DFT results

According to r²SCAN+rVV10, SnRuSe (Pmn21) has a mean atomic volume of 19 Å³/atom.
According to PBEsol, SrMg4Ga3 (P4/mmm) has a net magnetic moment μ of 0.0 μB per atom.
According to derived from perturbation theory for the dielectric response (r²SCAN), ScVO4 (P2/c) has a maximum refractive index n over all polarization directions of 2.55 and a maximum principal-axis Born charge Z* for Sc of 5.40 e.
At the r²SCAN+rVV10 level, NbIBrCl3 (P2_1) shows a net magnetic moment μ of 0.0 μB per atom.
According to full matrix elements in PBEsol, on HSE06's bands, Pb2SeBr2 (P-3m1) (carriers: electrons) has a μe from full e–ph matrix elements of 59 cm2/V·s.
At the r²SCAN+rVV10 level, CsAuS2 (P4/mbm) shows a static dielectric constant ε0 of 8.
At the r²SCAN+rVV10 level, RbBrF2 (R-3m) shows a bulk modulus B of 26 GPa.
At the r²SCAN level, LiP4 (C2/m) shows a ΔHf of -0.2 eV per atom.
At the r²SCAN level, BaNiSn4 (Cmcm) shows a D_calc of 7.26 g cm⁻³, a cohesive energy of 3.63 eV per atom and a DOS at the Fermi level of 0.495 per eV per atom.
At the r²SCAN level, Ag4AlO2 (R-3m) shows a D_calc of 8.51 g cm⁻³, an energy relative to competing phases of 17 meV per atom, a cohesive energy of 4.19 eV per atom and a DOS at the Fermi level of 0.13 per eV per atom.
At the r²SCAN level, Ba5Cu42P10 (P4/mmm) shows a ΔHf of -0.3 eV per atom.
According to r²SCAN, YbYInH2 (I4mm) has a mean atomic volume of 18 Å³/atom.